First-principles data

diamond cubic Si, Zn–vacancy pair (Zn$_{Si}$–Vac$_{Si}$), charge-state-specific ground-state geometry / DFT-HSE06 / formation energy relative to the unstrained crystal at -1.5% hydrostatic volume strain, defect charge 0 -231 meV / formation energy relative to the unstrained crystal at +1.5% hydrostatic volume strain, defect charge 0 204 meV / change in defect formation energy at -2% biaxial strain in the (001) plane, most favorable orientation, charge state 0 -444 meV / change in defect formation energy at +2% biaxial strain in the (001) plane, most favorable orientation, charge state 0 286 meV / strain-induced shift in formation energy for the lowest-energy defect orientation, uniaxial stress along [110], -1% strain, q = 0 -132 meV / strain-induced shift in formation energy for the lowest-energy defect orientation, uniaxial stress along [110], +1% strain, q = 0 35 meV
ferroelectric orthorhombic HfO$_2$, O-O pair (O$_{i}$–O$_{i}$), charge-state-specific ground-state geometry / DFT-HSE06 (remark: not checked against measurements) / variation in defect formation energy with Fermi level at the top of the valence band, charge state +2, isotropic volume change of -1.5% 368 meV / variation in defect formation energy with Fermi level at the top of the valence band, charge state +2, isotropic volume change of +1.5% -367 meV / E$_{form}$(ε$_{biax}$ = -2%) − E$_{form}$(ε$_{biax}$ = 0), (001) plane, q = +2, E$_F$ = E$_V$ 599 meV / E$_{form}$(ε$_{biax}$ = +2%) − E$_{form}$(ε$_{biax}$ = 0), (001) plane, q = +2, E$_F$ = E$_V$ -552 meV / change in defect formation energy at -1% strain under uniaxial stress along [100], charge state +2, Fermi level at the VBM 133 meV / change in defect formation energy at +1% strain under uniaxial stress along [100], charge state +2, Fermi level at the VBM -126 meV